DFT results

1. Zn$_{2}$GeS$_{4}$ [I-42m]: r2SCAN ρ 3.70 g cm⁻³, energy above the lowest-energy combination of other phases 7 meV atom⁻¹, cohesive energy 3.39 eV atom⁻¹
2. Ba$_{2}$PI [R-3m]: r²SCAN+rVV10 ρ 4.50 g cm⁻³, energy above the lowest-energy combination of other phases -84 meV atom⁻¹, cohesive energy 4.07 eV atom⁻¹; vs measured: density = 4.48 g/cm³ (anti-α-NaFeO2 type)
3. AgIn$_{2}$Te$_{3}$I [Cm]: r²SCAN+rVV10 ρ 5.56 g cm⁻³, energy above the lowest-energy combination of other phases 19 meV atom⁻¹, cohesive energy 2.88 eV atom⁻¹
4. Sr$_{2}$PI [R-3m]: r²SCAN+rVV10 ρ 4.05 g cm⁻³, energy above the lowest-energy combination of other phases -75 meV atom⁻¹, cohesive energy 3.90 eV atom⁻¹
5. Ba2BiI [R-3m]: r²SCAN+rVV10 ρ 5.50 g cm⁻³, energy above the lowest-energy combination of other phases -15 meV atom⁻¹, cohesive energy 3.70 eV atom⁻¹
6. Sr$_{2}$SbI [R-3m]: r²SCAN+rVV10 ρ 4.48 g cm⁻³, energy above the lowest-energy combination of other phases 9 meV atom⁻¹, cohesive energy 3.61 eV atom⁻¹
7. Ca$_{2}$SbI [R-3m]: r²SCAN+rVV10 ρ 4.00 g cm⁻³, energy above the lowest-energy combination of other phases 14 meV atom⁻¹, cohesive energy 3.65 eV atom⁻¹